Calculations on gaseous TiH2Cl⁺ (triplet, rearranged, cation of: chlorodihydridotitanium) with B2GP-PLYP-D3(BJ)//ωB97X-D3(BJ) (remark: the singlet is spin-contaminated, so the true gap is probably about twice this) yield a singlet energy relative to the triplet (without ZPE) of 0.44 eV.
With r2SCAN-D4//ωB97X-D3(BJ), we obtain for gaseous Co(CO)4⁺ (triplet, cation of: tetracarbonylcobalt) (remark: a ground state's spin is unsure) a singlet energy relative to the triplet (without ZPE) of 0.02 eV.
With ωB97M-V//ωB97X-D3(BJ), we obtain for gaseous NFCl⁻ (triplet, in loosely held pieces, anion of: chlorofluoronitrogen) (remark: a ground state's spin is unsure) a singlet energy relative to the triplet (without ZPE) of 0.09 eV.
With PBE0-D3(BJ)//ωB97X-D3(BJ), we obtain for gaseous Te(SH)⁺ (triplet, cation of: (sulfanyl)tellurium) (remark: the singlet is spin-contaminated, so the true gap may differ much; a ground state's spin is unsure) a singlet energy relative to the triplet (without ZPE) of 0.14 eV.
With B2GP-PLYP-D3(BJ)//ωB97X-D3(BJ), we obtain for gaseous RhF6⁻ (triplet, anion of: rhodium hexafluoride) (remark: the singlet is spin-contaminated, so the true gap is probably about twice this) a singlet energy relative to the triplet (without ZPE) of 0.29 eV.
With ωB97M-V//ωB97X-D3(BJ), we obtain for gaseous MoCl4(PMe3) (name: tetrachloro(trimethylphosphine)molybdenum) (remark: the singlet is spin-contaminated, so the true gap is probably about twice this) a singlet energy relative to the triplet (without ZPE) of 0.33 eV.
Calculations on gaseous RuH2 (name: ruthenium dihydride) with PBE0-D3(BJ)//ωB97X-D3(BJ) (remark: the singlet is spin-contaminated, so the true gap is probably about twice this) yield a singlet energy relative to the triplet (without ZPE) of 0.35 eV.
With PBE0-D3(BJ)//ωB97X-D3(BJ), we obtain for gaseous Ti(NH2)(NMe2)2⁻ (triplet, anion of: amidobis(dimethylamido)titanium) (remark: the singlet is spin-contaminated, so the true gap may differ much; a ground state's spin is unsure; the ion is at best metastable) a singlet energy relative to the triplet (without ZPE) of 0.16 eV.